First-principles data

1. Al₂SbAs in P4̄m2, tin-on-arsenic substitution, 1/8 substitution: AM05 (remark: doubtful: it includes the strain energy of another functional's geometry) energy of substitution 1.68 eV
2. cotunnite-type CaH₂ in Pnma, antimony-on-calcium substitution, 1/8 substitution: revTPSS (remark: doubtful: it includes the strain energy of another functional's geometry) energy of substitution 5.32 eV
3. Mg3Ag2Te4 in P-43m, Bi substituting for Te, 1 in 16: DFT-PBEsol energy of substitution 2.07 eV
4. B6As in R-3m, Se substituting for As, 1 in 4: DFT (LDA) (remark: doubtful: it includes the strain energy of another functional's geometry) energy of substitution 1.48 eV
5. Ga₃AlSb₂As₂ in P4̄m2, lead-on-aluminum substitution, 1/4 substitution: DFT-r2SCAN (remark: doubtful: it includes the strain energy of another functional's geometry) energy of substitution 1.54 eV
6. TiSi2 in C2/c, Ge substituting for Si (12-fold site), 1 in 20: DFT (LDA) (remark: doubtful: it includes the strain energy of another functional's geometry) energy of substitution 0.30 eV
7. MgZnO₂ in P3m1, fluorine-on-oxygen substitution (next to 3 Mg and 1 Zn), 1/18 substitution: SevenNet-l3i5 (machine-learned potential) energy of substitution -0.15 eV
8. Sc₂Ge₂Te₅ in P3̄m1, iodine-on-tellurium substitution (next to 6 Ge), 1/20 substitution: rev-vdW-DF2 energy of substitution 0.60 eV
9. TaMoS₄ in P6̄m2, arsenic-on-sulfur substitution (next to 3 Mo), 1/36 substitution: PET-OMAD-S (machine-learned potential) (remark: doubtful: it includes the strain energy of another functional's geometry) energy of substitution 1.43 eV
10. antifluorite Mg₂Ge, arsenic-on-germanium substitution, 1/8 substitution: MACE-MPA-0 (machine-learned potential) energy of substitution -0.70 eV
11. hcp Hf, substitutional zirconium atom, 1/36 substitution: PET-OMAD-S (machine-learned potential) energy of substitution -0.01 eV
12. WGeSi in Amm2, In substituting for Ge (next to 5 Ge and 5 W), 1 in 8: DFT-r2SCAN energy of substitution 1.06 eV
13. Al₂SeS, iodine-on-selenium substitution in a sheet, 1/9 substitution: SevenNet-0+D3(BJ) (machine-learned potential) energy of substitution 0.34 eV
14. GaBP2 in P3m1, Zn substituting for Ga, 1 in 9: PET-OMat-S (machine-learned potential) energy of substitution 0.38 eV
15. Ba₂CuO₂Cl in R3̄m, palladium-on-copper substitution, 1/4 substitution: DFT-PBE (remark: doubtful: it includes the strain energy of another functional's geometry) energy of substitution 0.90 eV
16. As₂S₃ in C2/m, carbon-on-arsenic substitution (6-fold site), 1/12 substitution: PET-OMat-S+D3(BJ) (machine-learned potential) energy of substitution 2.48 eV
17. ThAu₂Al₂ in Cmme, silver-on-gold substitution (5-fold site), 1/12 substitution: r2SCAN+D3(BJ) energy of substitution 1.34 eV
18. TlScS₂ in P6₃/mmc, cadmium-on-scandium substitution, doped at 1 in 8, biaxially strained by +1% in the (0001) plane: MACE-MPA-0 (machine-learned potential) energy of substitution 4.11 eV
19. ZrP2O7 in Pa-3, Cl substituting for O (next to 2 P), 1 in 28: DFT-PBE (remark: doubtful) energy of substitution 5.36 eV
20. In₃Al₂As₅ in R3m, magnesium-on-indium substitution (site 2 of 3), 1/12 substitution: DFT-r2SCAN energy of substitution 0.03 eV
21. HfZrS₄ in P2/m, chlorine-on-sulfur substitution (next to 1 Hf and 2 Zr), +2% biaxial strain in the (100) plane ({0001} of the parent hexagonal lattice), 1 in 16 substituted: PET-MAD-S 1.6+D3(BJ) (machine-learned potential) energy of substitution -0.77 eV
22. GeSi₅N₈ in Pm, selenium-on-nitrogen substitution (site 7 of 8), 1/16 substitution: DFT (LDA) (remark: doubtful: it includes the strain energy of another functional's geometry) energy of substitution 6.28 eV
23. La₂NP in R3̄m, carbon-on-nitrogen substitution, biaxial ε∥ = +1% in (0001) ({111} in cubic indices), 1/7 substitution: DFT (LDA) (remark: doubtful: it includes the strain energy of another functional's geometry) energy of substitution 3.95 eV
24. V₆GaSi in Pm3̄, copper-on-gallium substitution, 1/4 substitution: PET-OMAD-S (machine-learned potential) energy of substitution 1.08 eV
25. SnSSe in P3m1, Cl substituting for Se (site 1 of 2), 1 in 8: SCAN (remark: doubtful: it includes the strain energy of another functional's geometry) energy of substitution -0.70 eV
26. MoSeTe in P6̄m2, phosphorus-on-selenium substitution, 1/8 substitution: PET-OMat-S+D3(BJ) (machine-learned potential) energy of substitution 0.93 eV
27. infinite-layer CaCuO₂, strontium-on-calcium substitution, 1/8 substitution: LAK (remark: doubtful: it includes the strain energy of another functional's geometry) energy of substitution 0.36 eV
28. GeSe2 in P-3m1, Cr substituting for Ge, 1 in 9: rev-vdW-DF2 energy of substitution -0.94 eV
29. SnGeSi2O8 in P1, B substituting for Si (site 2 of 2), 1 in 4: DFT-PBEsol energy of substitution 3.69 eV
30. fluorite-type CoSi₂, gallium-on-silicon substitution, 1/16 substitution: PET-MAD-S 1.6 (machine-learned potential) energy of substitution 0.74 eV
31. ZrCoNiSi2 in I-4m2, Ta substituting for Zr, 1 in 5: PET-OMat-S (machine-learned potential) energy of substitution 1.55 eV
32. Sn4Ge2Se3Te3 in Pm, Au substituting for Ge (next to 1 Se and 5 Te), 1 in 4: r2SCAN+rVV10 energy of substitution 0.42 eV